First-principles data

Crystal, Symmetry, Case, Method, Remark, Result
C₃NbTaTi, "I4mm, tetragonal", uniaxial strain ε = -1% along [110], MACE-MPA-0 (machine-learned potential), -, E_strained − E_unstrained 2.180 meV atom⁻¹; longitudinal stress in uniaxial tension (+) or compression (−) -6.480 GPa
zinc-blende Si₀.₅Ge₀.₅, -, -, r2SCAN+rVV10, doubtful: it includes the strain energy of another functional's geometry, formation energy 0.0 eV per atom
CGe₄Sn₃, "P3m1, trigonal", "under biaxial strain of -2.25% in the (10-10) plane, other dimensions fixed", SevenNet-0 (machine-learned potential), -, E_strained − E_unstrained 10.70 meV atom⁻¹; average in-plane stress (σ_xx + σ_yy)/2 (tensile > 0) -3.389 GPa
Ca2FeSbO6, P21/m, -, GGA-PBE, not the ground state, magnetic moment per atom 0.5 μB per atom
wurtzite AlAs, -, (10-10)-plane biaxial strain: -3%, GGA-PBE, -, E_strained − E_unstrained 19.30 meV atom⁻¹; average in-plane stress (σ_xx + σ_yy)/2 (tensile > 0) -4.465 GPa
HfO₆Pb₂Ta, "P4/mmm, tetragonal", (001)-plane biaxial strain: -0.5%, GGA-PBEsol, -, perpendicular strain ε_⊥ along the (001) normal 0.296 %
Rb2KNi2F7, I4/mmm, -, PBE+U, -, magnetic moment per atom 0.0 μB per atom
cubic Rb3Bi, Fm-3m, +0.75% uniaxial strain along [111], SCAN, -, volume per atom 45 Å3/atom